amorphous HfO2 surface at a coverage of 6.7 OH per nm², C atom (in C4H10O3P; bonded to 2 H and 2 C; one of 2 alike) of reacted BuPO3H2 (split into C4H10O3P (on Hf) and H (on O)), surface coverage 0.42 nm⁻² by r2SCAN on r2SCAN+rVV10 geometries (remark: one small patch, and a learned potential made the glass; other products may be lower) => Bader charge of C (ground state) 0.04 e, Bader charge of C (with the core hole, counting its charge) -1.04 e, adsorbate's gain of Bader electrons with the core hole (which overstates the charge transfer) 0.07, range of the initial-state C 1s shifts over the like atoms (highest less lowest) 0.06 eV
formation of SiBr2* and Cl* from adsorbed SiBr2Cl on (010)-oriented ScSi with Sc/Si surface termination (Miller indices for c < a < b) by optB88-vdW//rev-vdW-DF2 (remark: not checked against measurements) => reaction energy (each species adsorbed separately) -1.30 eV
W (wolfram) [Im-3m], randomly distributed substitutional Cu on W sites, N_defects/N_sites = 6.0/100 by DFT (PBEsol) => root-mean-square displacement of the atoms from their lattice sites 0.03 Å, largest principal strain against the perfect crystal at equal volume (in any cell, uncertain by up to 2 points) 0.1 %
Al(N(CH3)2)(hfac) adsorbed on Al/Cu-terminated θ-CuAl2(101), hfac: hexafluoroacetylacetonate by rev-vdW-DF2 => shortest bond from adsorbate Al to surface Cu 2.36 Å, shortest bond from adsorbate Al to surface Al 2.79 Å, shortest bond from adsorbate N to surface Al 2.03 Å, shortest bond from adsorbate O to surface Al 1.95 Å, shortest bond from adsorbate C to surface Al 2.12 Å, Al-N bond length within the adsorbate 1.94 Å
substitutional silicon (Si_Al) with additional hydrogen near the a-Al2O3/a-InGaZnO4 heterointerface, 0.9 Å from interface 1 on the amorphous Al2O3 side by TASK (remark: one site in one model; a metastable level in HSE06; the passivant doesn't stay bonded at the defect; the same calculation in HSE06 missed its lab check) => transition level above valence band of amorphous InGaZnO4 (+1/0) 0.66 eV
Si (elemental silicon), substitutional C dopant neighboring a Cl interstitial defect, M_tot = 0 μ_B at q = +1, M_tot = 1 μ_B at q = 0 by HSE06 hybrid DFT (remark: from an extrapolated curve; such values missed their lab check) => relaxation energy (charge 0, from the geometry of charge +1) 0.13 eV, Huang Rhys factor (charge 0, from the geometry of charge +1) 5.7
SiH4* dissociating into SiH3* and H* on Ru/Si-terminated RuSi (CsCl type) (110) precovered with 16.5 Ru per square nanometre, slab cell with a surface area of 0.97 nm² by harmonic transition-state theory on optB88-vdW//rev-vdW-DF2 (remark: the same calculation in rev-vdW-DF2 missed its lab check on clean surfaces' barriers; the program warned about an electronic state; no saddle, as the path falls straight to the products; may be too fast, as any rise to the separated fragments isn't counted; a reactant or product has no intact minimum; further bonds break past the saddle) => log10 of the backward rate constant in s⁻¹ (300 °C, per site at unit coverages) 11.3
β-Si3N4(0001) with NH2 and NH coverages of 6.0 and 6.0 nm⁻², gain peak (mostly the N-H stretch of hydrogen-bonded NH2 bonded to Hf and Si; the higher in wavenumber of 2 such) in the infrared difference spectrum (after less before, reacting groups only, field normal to the surface, 20 cm-1 line width) of the step N-HfCl3* + NH3 → N-HfCl2(NH2)* + HCl (earlier: HfCl4 binds at N-H and loses Cl as HCl), 1.5 nm² per periodic cell by r2SCAN+rVV10 (remark: such values missed their lab check in r2SCAN+rVV10; the product may have lower forms) => harmonic wavenumber 3364 cm-1
o-Hf0.5Zr0.5O2(100) on a-Al2O3, interstitial O (charge -2; 3.4 Å into the amorphous Al2O3 from the interface; nearest its centre are O at 0.0 Å, Al at 1.8 Å and Al at 1.8 Å) in a stack by PBEsol on HSE06 geometries (remark: atoms' shifts narrowly missed their lab check; one small model of the interface; the alloy is an ordered stand-in; includes a wider rearrangement of the stack; a lower structure may be missing) => initial-state O 1s binding-energy shift caused by the defect (one atom 2.8 Å from the defect's centre) -0.53 eV, initial-state Al 2p binding-energy shift caused by the defect (one atom 2.9 Å from the defect's centre) -0.03 eV, initial-state O 1s binding-energy shift caused by the defect (one atom 3.0 Å from the defect's centre, the lower in value of 2 sorts there) -0.69 eV, initial-state O 1s binding-energy shift caused by the defect (one atom 3.0 Å from the defect's centre, the higher in value of 2 sorts there) -0.32 eV, initial-state O 1s binding-energy shift caused by the defect (one atom 3.1 Å from the defect's centre, the lower in value of 2 sorts there) -0.57 eV, initial-state O 1s binding-energy shift caused by the defect (one atom 3.1 Å from the defect's centre, the higher in value of 2 sorts there) -0.31 eV
SiO2/Si0.5Ge0.5(001) strained to Si, O atom (bonded to 2 Si at 1.63 to 1.64 Å with an angle of 134°; 4.0 Å from the defect's centre; 2.6 Å into the amorphous SiO2 from the interface) at an O vacancy (charge 0; 5.6 Å into the amorphous SiO2 from the interface) in a stack by HSE06 ΔSCF (remark: atoms' shifts narrowly missed their lab check; one small model of the interface; the alloy is an ordered stand-in) => core-level O 1s binding-energy shift (relative to the mean line inside the amorphous SiO2 without the defect) -0.05 eV
reaction Ir(C2H4)2Cp(g) + 9/16 N2H4(g) → Ir(s) + 7/8 CpH(g) + 7/4 C2H4(g) + 9/8 HCN(g) + 15/16 H2(g) by r2SCAN+rVV10//rev-vdW-DF2 (remark: this method missed its lab check, putting depositions too far uphill) => electronic reaction energy 1.44 eV, reaction free energy with each gas at 1 bar (200 °C) -1.23 eV, reaction free energy with each gas at 1 bar (300 °C) -1.70 eV, reaction free energy with each gas at 1 bar (400 °C) -2.17 eV
NaCl-type MgO–ZnO superlattice with (111) orientation, space group P-3m1, 2 then 1 cation planes repeated, stress-free, pseudocubic axes c ≥ b ≥ a by DFT (PBEsol) (remark: not checked against measurements) => lattice constant a 4.230 Å, lattice constant b 4.230 Å, lattice constant c 4.230 Å, volume per formula unit 18.92 Å³, largest deviation of a cell angle from 90° 0.2 degrees
wet-etch step in which aqueous HF2⁻ breaks the Ti-O bond of the TiO2 cluster model Ti(OH)3-OTi(OH)3, no added explicit waters, c(etchant) = 1 mol dm⁻³, path starting with coordination of the new group to the metal by r2SCAN-D4/SMD//B3LYP-D4 (remark: this method missed its lab check; the metal has fewer neighbors than in many solids, so may react far more easily than its film; the metal may hold too few waters; with so few waters the barrier may be far off; ωB97M-V's barriers on metals are below measured ones; forms with a further bridge, which can be much lower, were left out) => Gibbs energy barrier at 25 °C (largest rise from the reactants or any minimum reached first) 48.9 kJ/mol, log10 of the Eyring rate per bond in s⁻¹ (25 °C, 1 mol/L of etchant) 4.2
CrF3(01-12) at its fivefold site, reaction Cr* + F* + SiCl4(g) → CrCl* + SiFCl3(g) at a top Cr atom (originally bonded to 5 F), 1.27 nm² cell by ωB97M-V//r2SCAN+rVV10 (remark: not checked against measurements; a state may be metastable) => reaction energy of the ligand's uptake -0.68 eV
bare θ-TaN(0001), ending in Ta, ordered monolayer of the carboxylic acid C7H6O2 (R-COOH → RCOO* + ½ H2, R = phenyl), 4.48 molecules per nm², 2 per cell by optB88-vdW on rev-vdW-DF2 geometries (remark: not checked against measurements; noisy by about 0.05 eV) => work function of the uncoated surface 5.26 eV
cubic boron nitride, B-site Cr, charge 0, spin 3/2, about C2v symmetry, nucleus: N with 3 B at 1.53 Å and 1 Cr at 1.82 Å, 1.82 Å from the atom with the most spin, mean of 2 alike by PBEsol on HSE06 geometries => isotropic ¹⁴N hyperfine coupling a -3.14 MHz, axial ¹⁴N hyperfine coupling b (A∥ = a + 2b) -0.63 MHz, quadrupole coupling eQVzz/h of ¹⁴N -0.82 MHz, net spin on the atom (in its Voronoi cell) 0.020 electrons
CH3O adsorbed on Mo(321) already carrying 6.3 Br adatoms per square nanometre, slab cell with a surface area of 1.11 nm² by rev-vdW-DF2 (remark: this method missed its lab check on clean surfaces) => formation energy (against CH4(g), H2O(g) and H2(g)) -0.31 eV, change in adsorption energy from the clean surface (positive if weaker) 0.51 eV
InMe3 adsorbed on a free monolayer of MoSe2, associative (non-dissociative) adsorption at 0.66 nm⁻² by r2SCAN+rVV10 => shortest bond from adsorbate In to surface Se 3.14 Å
SiO2 on Si3N4, Si atom (bonded to 1 O at 1.65 Å, 2 N at 1.72 to 1.73 Å and 1 Si at 2.30 Å; 1.4 Å from the defect's centre; 1.2 Å into the amorphous Si3N4 from the interface) at an O vacancy (charge 0; 0.2 Å into the amorphous SiO2 from the interface) in a stack by r2SCAN ΔSCF on HSE06 geometries (remark: atoms' shifts narrowly missed their lab check; one small model of the interface; the frozen core made Si's shifts 12% too large in test molecules) => core-level Si 2p binding-energy shift (relative to the same atom without the defect) -0.77 eV
Mg on Nb's site in amorphous Ni60Nb40, mean over sites by PBEsol on r2SCAN geometries (remark: the same calculation in r2SCAN missed its lab check; a learned potential made the glass; only 2 sites gave a value; sites were chosen for an easy hop of the host's atom) => activation energy of the vacancy hop relative to Nb's own (barrier difference less binding) -0.51 eV
copper (100) surface, bare before adsorption, with 11.8 × 10¹⁴ F atoms/cm² adsorbed, removal of one surface atom as CuF2(g), 1.01 nm² slab cell by r2SCAN+rVV10 (remark: not checked against measurements; a rebuilt layer, which a real surface needn't reach; an upper bound) => removal energy (at the easiest site found, with any ligands taken from the surface) 3.27 eV
otherwise adsorbate-free GaP(110), reaction H* + H* → H2(g) (recombinative desorption) at two bonded surface atoms (Ga-H and P-H), A_cell = 1.25 nm² by transition-state theory on RPBE//r2SCAN+rVV10 (remark: r2SCAN+rVV10 missed its lab check on barriers; a higher saddle may lie on the way) => log10 of the rate constant of crossing the barrier in s⁻¹ (400 °C) 1.6, log10 of the rate constant of crossing the barrier in s⁻¹ (550 °C) 3.7, log10 of the rate constant of crossing the barrier in s⁻¹ (700 °C) 5.2
low-cristobalite SiO2(101) (single-silanol coverage: 4.9 nm⁻²), band of the C-C stretch of CH3 bonded to C (mixed with the rock of CH3 bonded to C; the higher in wavenumber of 2 such; one mode per cell) at the reacting site after the step O-HfCl3* + iPrOH → O-HfCl2(OiPr)* + HCl (earlier: HfCl4 binds at O-H and loses Cl as HCl), 1.6 nm² per periodic cell by rev-vdW-DF2 (remark: not checked against measurements; the product may have lower forms) => infrared intensity (per cell, field normal to the surface) 2.3 km/mol
perfect crystal of fluorite NiSi2, mode I loading normal to (111) at 0 K, fixed cross-section, no shear, slip suppressed by the minimum cell size, tension positive by DFT (PBEsol) => normal stress (at 36% strain) 31.0 GPa, normal stress (at 39% strain) 31.0 GPa, normal stress (at 39.75% strain) 31.0 GPa, normal stress (at 40.5% strain) 30.9 GPa, normal stress (at 42% strain) 30.8 GPa, normal stress (at 45% strain) 30.3 GPa
zinc-blende SiGe, Si-site Ga neighboring a vacant Si site, an ordered alloy, charge 0, spin 1/2, about C1 symmetry, nucleus: Si with 4 Ge at 2.39 to 2.42 Å, 6.0 Å from the atom with the most spin by r2SCAN on HSE06 geometries (remark: the isotropic part lacks core polarization) => isotropic ²⁹Si hyperfine coupling a -16.3 MHz, axial ²⁹Si hyperfine coupling b (A∥ = a + 2b) -3.52 MHz
interstitial H near the interface of amorphous Al2O3 on amorphous Si3N4, 1.1 Å into the amorphous Si3N4 from interface 2, bonded to 1 O at charge +1, bonded to 1 Al + 1 Si at charge -1 by r2SCAN meta-GGA (remark: one site in one model; a metastable level in HSE06; the same calculation in HSE06 missed its lab check) => transition level above valence band of amorphous Si3N4 (0/-1) 0.59 eV
ZnInGaO4 (IGZO) [R3m], Mg interstitial defect, ordered host, defect charge +2, carrier scattering of phonons omitted, direction-averaged by HSE06 (partly with r2SCAN force constants) + T-matrix and Boltzmann transport (remark: the same calculation in r2SCAN missed its lab check on dopants that give free carriers; the defect's scattering is probably a little low; the real, disordered material conducts heat much less well) => threshold defect concentration (lowering the lattice thermal conductivity at 300 K by 50%) 6.9e+20 cm⁻³
In2O3 in the amorphous phase, O atom (bonded to 4 In; 2.70 Å from the defect) at an O vacancy (charge +2; the missing O was bonded to 4 In; nearest metals In at 2.4 Å, In at 2.4 Å, In at 2.4 Å, In at 2.5 Å and In at 3.1 Å) by r2SCAN meta-GGA (remark: such values missed their lab check; a learned potential made the glass) => quadrupole coupling C_Q of ¹⁷O -3.25 MHz, field-gradient asymmetry η 0.24
amorphous gallium zinc oxide with an atomic Ga:Zn ratio of 5:1, Ga atom (bonded to 4 O; 3.90 Å from the defect) at an O vacancy (charge 0; the missing O was bonded to 3 Ga; nearest metals Ga at 1.3 Å, Ga at 1.4 Å, Ga at 3.0 Å, Ga at 3.2 Å and Ga at 3.5 Å) by r2SCAN meta-GGA (remark: such values missed their lab check; a learned potential made the glass; includes a lasting rearrangement of the glass) => quadrupole coupling C_Q of ⁷¹Ga -11.8 MHz, field-gradient asymmetry η 0.74
NbAl3 (niobium trialuminide) [I4/mmm], TiAl3-type (D022) structure, pulled in tension along [001] under a constant hydrostatic tension of 2 GPa, other stresses allowed to relax, stress and strain zeroed at the hydrostatic state by DFT (PBEsol) (remark: not checked against measurements; in r2SCAN an instability sets in before the peak) => ideal tensile strength (first peak of the true stress) 29.3 GPa, engineering tensile strain at the peak stress 25 %
C-type scandium(III) oxide, migration of the P interstitial, path: the lowest for long-range travel, charge -1 by r2SCAN meta-GGA (remark: a rival form or path lies close; not checked against measurements) => migration volume (positive if pressure raises the barrier) 2.3 Å³, slope of the migration barrier with tensile biaxial strain in the (001) plane (minimum over orientations) -82 meV/%, slope of the migration barrier with tensile biaxial strain in the (001) plane (maximum over orientations) 73 meV/%, slope of the migration barrier with tensile strain under uniaxial stress along [110] (minimum over orientations) -136 meV/%, slope of the migration barrier with tensile strain under uniaxial stress along [110] (maximum over orientations) 73 meV/%
reaction Al(acac)I* → AlI* + acac* on Al-terminated Ni2Al3(10-11), acac: acetylacetonate by harmonic transition-state theory on r2SCAN+rVV10//rev-vdW-DF2 (remark: the same calculation in rev-vdW-DF2 missed its lab check on barriers) => log10 of the forward rate constant in s⁻¹ (200 °C) 0.7, log10 of the forward rate constant in s⁻¹ (300 °C) 3.0, log10 of the forward rate constant in s⁻¹ (400 °C) 4.7, log10 of the backward rate constant in s⁻¹ (300 °C, per site at unit coverages) 4.3